Formula & Space group & System & Method & Remark & Result \\
\hline
SiMe3Cl adsorbed on hydroxylated α-Al2O3(0001), with 5.1 terminal OH and 5.1 bridging OH per nm² & - & associative (non-dissociative) adsorption at 0.73 nm⁻² & r2SCAN+rVV10 & at best metastable, as a reacted form is lower in r2SCAN+rVV10 & minimum non-bonding separation of adsorbate C from surface H 2.27 Å; largest adsorption-induced change in Si-Cl bond length 0.013 Å \\
monoclinic hafnium dioxide & - & vacancy-strontium pair (V_O–Sr_Hf), lowest-energy configuration for each charge state & DD-r2SCAN & not checked against measurements & lowest principal value of the elastic dipole tensor for q = -2, E_F = E_VBM (positive = expansive) 7.9 eV; intermediate principal component of the defect elastic dipole in charge state -2, Fermi energy at the valence-band maximum, positive for a defect that expands the host 14.0 eV; largest principal elastic dipole component, q = -2, Fermi level referenced to and set at the VBM (positive sign for lattice dilation) 24.2 eV \\
Zr_W substitutional defect in amorphous W₅₀Si₂₀N₃₀ & - & averaged over sites & r²SCAN & not checked against measurements; a learned potential made the glass; some hops end in hardly any well; sites were chosen for an easy hop of the host's atom & barrier to jump into a neighbouring W vacancy 0.79 eV \\
bixbyite indium sesquioxide & #206 & oxygen-tin pair (Oᵢ–Sn_In), charge 0, spin 1/2, on the In site with 6 O at a mean 2.19 Å, about C1 symmetry, nucleus: In with 6 O at 2.12 to 2.28 Å, 2.53 Å from the atom with the most spin & r2SCAN on HSE06 geometries & this charge is never the stable one & quadrupolar coupling constant C_Q of ¹¹⁵In 157 MHz; site spin magnetisation (Voronoi-cell integration) 0.003 electrons \\
silicon vacancy close to the Si(001)/Al₂O₃ interface & - & 1.8 Å into the Si from interface 2, the lower (001) face of Si against Al2O3, at a site bonded to 4 Si & r²SCAN & one site in one model; one charge is only metastable; a nearby site is lower; a lower state of another sort isn't counted; the defect moves or rebonds away from this site; includes a wider rearrangement of the stack; the carrier is trapped on other atoms nearby; the same calculation in HSE06 missed its lab check & thermodynamic charge-state transition energy (0/-1) from the top of the silicon valence band 0.83 eV \\
α-cristobalite SiO2(101) with 4.9 single silanols per nm², after adding 4.9 HCl per nm² & - & one impact of a neutral 25 eV Ar atom, incident along the normal, on a line that passes 1.69 Å from H 0.7 Å above the top and 1.79 Å from O at the top, slab at 0 K, depths below the host's highest atom, negative above it & r2SCAN molecular dynamics & one trajectory, not a mean & instantaneous projectile kinetic energy (t = 1.2 fs) 25.01 eV; instantaneous projectile kinetic energy (t = 7.1 fs) 24.95 eV; instantaneous projectile kinetic energy (t = 13 fs) 24.81 eV; instantaneous projectile kinetic energy (t = 18.9 fs) 24.58 eV; instantaneous projectile kinetic energy (t = 24.9 fs) 24.36 eV; instantaneous projectile kinetic energy (t = 30.9 fs) 23.83 eV \\
a-In-Zn-O (cation ratio In:Zn = 2:1) & - & Zn atom (bonded to 4 O; 2.03 Å from the defect) at an O vacancy (charge +2; the missing O was bonded to 3 In and 1 Zn; nearest metals Zn at 2.0 Å, In at 2.4 Å, In at 2.5 Å, In at 2.6 Å and In at 3.3 Å) & LAK on r2SCAN geometries & such values missed their lab check; a learned potential made the glass & zinc-67 quadrupolar coupling C_Q -21.1 MHz \\
reaction in which H₂O₂ in water oxidizes the indium–arsenic bond of the InAs model cluster In(OH)₂(H₂O)-AsH₂ & - & 6 more waters included explicitly, 1 mol dm⁻³ etchant, oxidation proceeds stepwise & ωB97M-V/C-PCM//B3LYP-D4 & this method missed its lab check; includes the metal's uptake of water; the metal may hold too few waters & G_rel of the reactant complex (RC) at 25 °C, with the infinitely separated reactants set to zero -38.2 kJ mol⁻¹; first transition-state Gibbs energy referenced to infinitely separated reactants (indium–oxygen bond formation and 2 hydrogen transfers, 25 °C) -5.3 kJ mol⁻¹; G(intermediate) − G(separated reactants) at 25 °C (bond intact, new non-aqua ligand on the metal) -28.0 kJ mol⁻¹; relative Gibbs energy of the post-reaction complex (25 °C, separated reactants as zero) -291.4 kJ mol⁻¹ \\
Cl/Si₀.₅Ge₀.₅(100)-(2×1) at a coverage of one Cl on each dimer atom & - & etch step (*Si)2SiCl2 + Cl2(g) → (*Si)SiCl3 + *SiCl (Cl2 breaking the Si-Si back bond; once the site has reacted with 1 Cl2), reactant geometry at Si: r(Si–Cl) = 2.04, 2.06 Å and r(Si–Si) = 2.33, 2.33 Å, scissile bond 2.33 Å, A_cell = 1.22 nm² & transition-state theory on RPBE//r2SCAN+rVV10 & r2SCAN+rVV10 missed its lab check on barriers; a higher saddle may lie on the way; a lower path may exist; includes the strain of a crowded layer; one random arrangement of the alloy & log10(r/s⁻¹) for barrier crossing per vacant site from the gas at 1 Torr and 25 °C -27.0; log10(r/s⁻¹) for barrier crossing per vacant site from the gas at 1 Torr and 250 °C -14.4; log10(r/s⁻¹) for barrier crossing per vacant site from the gas at 1 Torr and 600 °C -7.6 \\
H at the Σ7 (111) twist grain boundary in fcc Cu & - & interstitial, 0.86 solute atoms per nm² & PBEsol + Landauer transport & the same calculation in r2SCAN missed its lab check on pure metals' clean boundaries; the solute changed the boundary's structure; may not be converged & segregation-induced change in GB specific resistance 0.003 fΩ m²; ASR (area-specific resistance) 0.109 fΩ m²; mean reflection coefficient for electrons 10.8 %; conductance per area from the Landauer formula 0.9946 ×10¹⁵ S/m² \\
ZrO₂ (polar orthorhombic, No. 29) doped with Ba and Ta on 3.12% and 6.25% of the cation sites respectively & - & cell relaxed to zero stress, single Zr₂₉Ta₂BaO₆₄ SQS, all units switched together through Pbcm, oxygen penetrating the cation planes & LDA & the same calculation in r2SCAN+rVV10 missed its lab check; real films switch at far lower fields & theoretical intrinsic coercivity from the steepest slope of the polarization-reversal path, forward 15.5 MV/cm; E_c,int from the path's maximum slope, backward direction 15.2 MV/cm \\
ordered In₀.₂₅Al₀.₇₅P & #215 & scandium-on-indium substitution (Sc_In), alloy with ordered site occupancies & HSE06 & - & shortest Sc–P separation, defect charge 0 2.52 Å; off-centre displacement of the Sc atom at charge 0 0.01 Å \\
isolated In adatom at the A-type step (square microfacet) of Au(111) & - & - & RPBE & the same calculation in r2SCAN+rVV10 missed its lab check on metal adatoms & atomic adsorption energy at the ascending step edge, relative to the free atom (negative if bound) -2.635 eV \\
gaseous BCl2(iPr-amd) & - & name: dichloro(N,N'-diisopropylacetamidinato)borane & G0W0@ωB97X-D3(BJ)//ωB97X-D3(BJ) & - & ionisation energy of occupied level 19, counted from the highest, degenerate levels grouped 19.3 eV \\
bare Rh(111) & - & band of the Al-C stretch of CH3 bonded to Al (mixed with the rock of CH3 bonded to Al; one mode per cell) at the reacting site after the step AlMe3 → AlMe2* + Me*, 1.0 nm² cell & PBEsol & such values missed their lab check in r2SCAN+rVV10; the product may have lower forms & harmonic vibrational wavenumber ν̃ 658 cm⁻¹ \\
interstitial H near the interface of amorphous Al2O3 on amorphous SiO2 & - & 4.7 Å into the amorphous SiO2 from interface 1, bonded to 1 O at charge +1, bonded to 1 Si at charge -1, Fermi level at the VBM of amorphous Al2O3, against H2 molecules & r²SCAN & one site in one model; not converged with the cell's size; not checked against measurements & formation energy for a defect charge of -1 4.32 eV \\